Calculated properties

PBEsol gives Si: the Si(001) surface with 1 Ge and 2 Si added, structure 349b95 an energy change from the start of 0.27 eV.